compound	symmetry	system	functional	remark	result
Al(N(CH3)2)2(Me-amd) adsorbed on Al/Ir-terminated IrAl(110)	-	Me-amd: N,N'-dimethylacetamidinate	rev-vdW-DF2	-	change in zero-point energy upon adsorption 0.12 eV; net Bader charge of the adsorbate -0.31 e; ΔΦ_ads at an area of 1.79 nm² per adsorbate -1.41 eV; ω_max of the adsorbate (harmonic) 3067 1/cm
Cu	Fm-3m	Fe on Cu's site at the top of the slip by 1/6[11-2] on (111)	PBEsol on r2SCAN geometries	not checked against measurements	segregation energy at the site closest to the fault plane (negative = bound) 0.026 eV
alpha-quartz SiO2	P3221	pair made of substitutional F on the O site and substitutional Ge on the Si site, charge 0, spin 1/2, about C1 symmetry, nucleus: O with 2 Si at 1.62 Å, 3.24 Å from the atom with the most spin	PBEsol on HSE06 geometries	-	a_iso(¹⁷O) -10.3 MHz; ¹⁷O axial hyperfine parameter b with A∥ = a + 2b -1.94 MHz; ¹⁷O CQ -5.11 MHz; net spin within the atom's Voronoi cell 0.024 electrons
amorphous oxide with a metal composition of In:Ga:Zn = 1:2:1	-	In atom (with a share of the trapped electrons; neighbours O at 2.16, 2.23, 2.32 and 2.35 Å; nearest metal Ga at 2.79 Å; 4.42 Å from the defect) at interstitial H (charge -1; as a hydroxyl; nearest metals Zn at 2.5 Å, Zn at 2.5 Å, Zn at 2.5 Å, Ga at 3.2 Å and Ga at 3.2 Å)	LAK on r2SCAN geometries	such values missed their lab check, which had only other elements; a learned potential made the glass; metals trap two of the electrons, and in HSE06 such forms are almost never as stable as charge +1; includes a lasting rearrangement of the glass	C_Q(¹¹⁵In) -278 MHz; EFG asymmetry parameter η 0.76
the reaction H2* → 2 H* on Ru(0001) precovered with 2.0 tmm per nm²	-	1.02 nm² cell, tmm: trimethylenemethane	rev-vdW-DF2	not checked against measurements	reaction energy for separately adsorbed reactants and products -0.82 eV
L12 Al3Zr	-	-	DFT (PBEsol)	not checked against measurements	ρ₀ × λ, isotropic constant electron mean free path 9.48 ×10⁻¹⁶ Ω m²
B82-Zr2Al	-	structure optimized with r2SCAN	HSE06 + Boltzmann transport with a constant mean free path	the same calculation in r2SCAN missed its lab check	apparent Hall density at T = 295 K based on the magnitude of the average RH 4.27 ×10²² cm⁻³; Hall mobility per nanometre of carrier mean free path (T = 295 K) 1.10 cm²/Vs
low-density amorphous InGaZnO4 (5.53 g/cm³)	-	Zn atom (bonded to 5 O; to 4 O without the defect; 2.90 Å from the defect) at interstitial H (charge +1; as a hydroxyl; nearest metals Zn at 2.3 Å, Ga at 2.4 Å, Zn at 2.8 Å, Zn at 2.9 Å and Zn at 3.1 Å)	LAK on r2SCAN geometries	such values missed their lab check; a learned potential made the glass	⁶⁷Zn quadrupolar coupling constant C_Q 20.3 MHz